Simulation summary

DD-PBE0 gives fluorine substituting for oxygen in amorphous InGaZnO₄ (O site with d(O–Ga) = 1.89 Å, d(O–Zn) = 2.02 Å, d(O–In) = 2.18 Å in the defect-free cell) (remark: a learned potential made the glass; not checked against measurements; one site in one model) a (+1/-1) thermodynamic transition level below the conduction band edge of -0.91 eV.

r²SCAN predicts that the N-for-O substitution in amorphous In-Ga oxide with 1 In to every 1 Ga (per-site values, averaged) (remark: a learned potential made the glass; not checked against measurements, and a related check on crystals missed; a single hole may be bound too weakly) has a (+1/0) thermodynamic transition level below the conduction band edge of 0.58 eV, a (0/-1) thermodynamic transition level below the conduction band edge of 0.59 eV, a (+1/0) thermodynamic transition level above the valence band edge of 1.03 eV and a (0/-1) thermodynamic transition level above the valence band edge of 1.02 eV.